Computed values

PBEsol gives a 2-atom Al cluster on bare θ-TaN(0001), ending in Ta (lowest flat-lying form) a r$_{min}$(Al-Al) within the cluster of 2.71 Å, a closest contact with a surface Ta atom of 2.68 Å, an overall charge state of the cluster from Bader charge analysis of 0.13 e, a Hirshfeld net spin population N↑ − N↓ of the cluster of 0.0 μB and a binding energy of the cluster to the surface, relative to the free cluster in the same frozen geometry (positive if bound) of 6.74 eV.
r2SCAN+rVV10 gives a 4-atom Al cluster on α-cristobalite SiO2(101) with 4.9 F per nm² (lowest flat-lying form) a r$_{min}$(Al-Al) within the cluster of 2.53 Å, a closest contact with a surface F atom of 3.34 Å, an overall charge state of the cluster from Bader charge analysis of 0.12 e, a Hirshfeld net spin population N↑ − N↓ of the cluster of 0.0 μB and a binding energy of the cluster to the surface, relative to the free cluster in the same frozen geometry (positive if bound) of 0.35 eV.
r2SCAN+rVV10 gives 3-atom Al cluster on clean Si(100), p(2×2) asymmetric-dimer reconstruction (most stable of the structures adsorbed flat) a r$_{min}$(Al-Al) within the cluster of 2.72 Å, a closest contact with a surface Si atom of 2.49 Å, an overall charge state of the cluster from Bader charge analysis of 3.06 e, a Hirshfeld net spin population N↑ − N↓ of the cluster of 0.2 μB and a binding energy of the cluster to the surface, relative to the free cluster in the same frozen geometry (positive if bound) of 8.45 eV.
r2SCAN+rVV10 gives Al_3 adsorbed on NH-for-N substituted TiN(111) (the next N layer fully replaced by NH) (most stable of the structures adsorbed flat) (remark: an idealized termination) a r$_{min}$(Al-Al) within the cluster of 2.89 Å, a closest contact with a surface N atom of 1.92 Å, an overall charge state of the cluster from Bader charge analysis of 4.61 e, a Hirshfeld net spin population N↑ − N↓ of the cluster of 0.1 μB and a binding energy of the cluster to the surface, relative to the free cluster in the same frozen geometry (positive if bound) of 6.73 eV.